First-principles data

Compound & Symmetry & System & Method & Remark & Magnetic moment [μB per atom] \\
\hline
CaCrMgO$_{4}$ & Fmm2 & - & GGA-PBEsol & not the ground state & 0.0 \\
SrB2VO6 & R-3 & - & PBE+U & - & 0.1 \\
Heusler-type Mn$_{3}$Si & - & - & GGA-PBE & doubtful & 0.3 \\
TiCrN2 & P4/mmm & +2.4% biaxial strain in the (110) plane, other dimensions held & GGA-PBEsol & - & 0.6 \\
Cl$_{2}$NiO$_{2}$Sn & - & sheet, uniaxially strained by -0.75% along a shortest lattice vector & LDA & - & 0.3 \\
FeNiPdPt & Pmmm & under biaxial strain of -2.4% in the (001) plane & LDA (VWN) & - & 1.1 \\
Hf$_{2}$O$_{8}$VW & Cmmm & - & LDA & - & 0.2 \\
rutile O$_{2}$V & - & -2.4% strain applied along the [001] axis & LDA & - & 0.3 \\
double perovskite CrFeLa$_{2}$O$_{6}$ & R$\bar{3}$ & under uniaxial strain of +3% in the [1$\bar{1}$00] direction, other dimensions fixed & GGA-PBEsol & - & 0.2 \\
trigonal WReS₃Se & P3m1, #156 & - & PBE+D3(BJ) & - & 0.1 \\
B$_{5}$Mn$_{11}$W$_{6}$ & C2/m & - & GGA-PBE & - & 0.0 \\
Sr2HfRuO6 & C2/m & -1% biaxial strain in the (100) plane & GGA-PBE & - & 0.2 \\